First-principles data

At the PET-OMat-S (machine-learned potential) level, trigonal N₃TiVZr (P312) shows an atomic volume of 11 Å^3/atom.